Simulation summary

Q: What does HSE06 ΔSCF on r2SCAN+rVV10 geometries give for a surface Si atom (bonded to 3 Si, and to V of the adsorbate; 0.1 Å below the adsorbate-free surface's top heavy atom) beside the adsorbed product of the step Si-H* + VOCl3 → Si-VOCl2* + HCl on Si(100)-(2×1) with two H atoms per dimer, one at each end (surface coverage 0.85 nm⁻²) (remark: its lab check passed, but had no case like this; the product may have lower forms)?
A: The EB(Si 2p3/2) (adsorbate-free surface E_vac = 0, calibrated to one experimental line) is 104.06 eV and the Si 2p3/2 binding energy shift relative to the substrate peak is 0.15 eV.

Task: estimate the HSE06 ΔSCF on r2SCAN+rVV10 geometries result for a surface Si atom (bonded to 3 Ge, and to W of the adsorbate; 0.1 Å below the adsorbate-free surface's top heavy atom) beside the adsorbed product of the step Si-H* + WF6 → Si-WF5* + HF on H/Si0.5Ge0.5(100)-(2×1) with two H per dimer, one on each atom (surface coverage 0.82 nm⁻²) (remark: its lab check passed, but had no case like this; one random arrangement of the alloy; the product may have lower forms; less sure, as electrons probably drifted into a level that the hole pulls down).
Answer: EB(Si 2p3/2) (adsorbate-free surface E_vac = 0, calibrated to one experimental line) 104.19 eV and Si 2p3/2 binding energy shift relative to the substrate peak 0.19 eV